With r2SCAN+rVV10, we obtain for an unsupported 6-cation-layer (001) slab cleaved from ferroelectric o-Hf₀.₅Zr₀.₅O₂ (Pca21) (polar axis c, Hf and Zr in alternate planes, with 1 × (O replaced by NH) on each face per 26 Å² cell, faces named by its polarization as cut) (remark: not checked against measurements; the film left that phase as it relaxed, and what it became depends on the search) an ECoN in cation layer 1 (numbered from the positive face of the polarization) of 5.0, an ECoN in cation layer 2 (numbered from the positive face of the polarization) of 6.4, an ECoN in cation layer 3 (numbered from the positive face of the polarization) of 6.6, an ECoN in cation layer 4 (numbered from the positive face of the polarization) of 6.6, an ECoN in cation layer 5 (numbered from the positive face of the polarization) of 6.4 and an ECoN in cation layer 6 (numbered from the positive face of the polarization) of 5.0.